| formula | space group | case | method | remark | result |
|---|---|---|---|---|---|
| MgIn2Te4 | I-4, tetragonal | - | DFT-r2SCAN | - | largest eigenvalue of κ_lat (r2SCAN, phonon BTE, T = 300 K) 3.61 W m-1 K-1 |
| MgAl2GeN4 | Pmn21, orthorhombic | temperature: 300 | DFT-r2SCAN | - | largest eigenvalue of κ_lat (r2SCAN, phonon BTE, T = 300 K) 91.69 W m-1 K-1; average LTC at 300 K excluding isotope scattering, from r2SCAN Boltzmann transport calculations 97.17 W m-1 K-1; relative weight of four-phonon processes in the scattering of heat-conducting phonons at 300 K (r2SCAN Boltzmann transport) 1.6 %; phonon mean-free-path at a normalised accumulated thermal conductivity of 0.5 at 300 K (Peierls–Boltzmann equation, r²SCAN) 357.4 nm; lattice thermal conductivity along the a axis at 300 K from the Boltzmann transport equation with r2SCAN 91.69 W m-1 K-1; κ_lat,b (300 K, BTE, r2SCAN) 83.56 W m-1 K-1 |
| PbSb2O6-type CaSb2O6 | P-31m, trigonal | - | r2SCAN+rVV10 | - | largest eigenvalue of κ_lat (r2SCAN, phonon BTE, T = 300 K) 17.35 W m-1 K-1; increase in lattice thermal conductivity on isotopic purification at 300 K (dispersion-corrected r2SCAN) 1.2 % |
| Ge-III | - | - | DFT-r2SCAN | - | largest eigenvalue of κ_lat (r2SCAN, phonon BTE, T = 300 K) 19.35 W m-1 K-1 |
| ordered Mg0.5Cd0.5O | Pna21, orthorhombic | temperature: 300 | DFT-r2SCAN | - | largest eigenvalue of κ_lat (r2SCAN, phonon BTE, T = 300 K) 12.38 W m-1 K-1; average LTC at 300 K excluding isotope scattering, from r2SCAN Boltzmann transport calculations 11.46 W m-1 K-1; relative weight of four-phonon processes in the scattering of heat-conducting phonons at 300 K (r2SCAN Boltzmann transport) 9.5 %; phonon mean-free-path at a normalised accumulated thermal conductivity of 0.5 at 300 K (Peierls–Boltzmann equation, r²SCAN) 97.6 nm; lattice thermal conductivity along the a axis at 300 K from the Boltzmann transport equation with r2SCAN 10.24 W m-1 K-1; κ_lat,b (300 K, BTE, r2SCAN) 10.27 W m-1 K-1 |
| MgNiGe2O6 | R3, rhombohedral | temperature: 300, grain: 50 | DFT-r2SCAN | without scattering by spins | largest eigenvalue of κ_lat (r2SCAN, phonon BTE, T = 300 K) 16.82 W m-1 K-1; average LTC at 300 K excluding isotope scattering, from r2SCAN Boltzmann transport calculations 16.54 W m-1 K-1; lattice thermal conductivity along the a axis at 300 K from the Boltzmann transport equation with r2SCAN 16.82 W m-1 K-1; κ_lat,b (300 K, BTE, r2SCAN) 16.82 W m-1 K-1; c-axis lattice thermal conductivity at 300 K from the Boltzmann transport equation with r2SCAN 14.86 W m-1 K-1 |
| PrAlO3 | R-3c, rhombohedral | - | DFT-r2SCAN | - | largest eigenvalue of κ_lat (r2SCAN, phonon BTE, T = 300 K) 10.44 W m-1 K-1 |
| kesterite-type Cu2MgSnSe4 | - | - | DFT-r2SCAN | - | largest eigenvalue of κ_lat (r2SCAN, phonon BTE, T = 300 K) 4.71 W m-1 K-1 |
| cubic Mg2Ge | - | - | DFT-r2SCAN | - | largest eigenvalue of κ_lat (r2SCAN, phonon BTE, T = 300 K) 10.15 W m-1 K-1; bulk-normalised phonon thermal conductivity κ_ph/κ_ph,bulk at grain size d = 50 nm and T = 300 K (r2SCAN) 63.2 % |
| Lu2Se2S | Immm, orthorhombic | - | r2SCAN+rVV10 | - | largest eigenvalue of κ_lat (r2SCAN, phonon BTE, T = 300 K) 10.99 W m-1 K-1 |
| AgMgInTe3 | Cm, monoclinic | temperature: 300 | DFT-r2SCAN | - | largest eigenvalue of κ_lat (r2SCAN, phonon BTE, T = 300 K) 2.29 W m-1 K-1; average LTC at 300 K excluding isotope scattering, from r2SCAN Boltzmann transport calculations 2.04 W m-1 K-1; relative weight of four-phonon processes in the scattering of heat-conducting phonons at 300 K (r2SCAN Boltzmann transport) 27.3 %; phonon mean-free-path at a normalised accumulated thermal conductivity of 0.5 at 300 K (Peierls–Boltzmann equation, r²SCAN) 91.2 nm; lattice thermal conductivity along the a axis at 300 K from the Boltzmann transport equation with r2SCAN 1.92 W m-1 K-1; κ_lat,b (300 K, BTE, r2SCAN) 2.29 W m-1 K-1 |
| Na5VO5 | Pbcm, orthorhombic | - | DFT-r2SCAN | - | largest eigenvalue of κ_lat (r2SCAN, phonon BTE, T = 300 K) 2.16 W m-1 K-1 |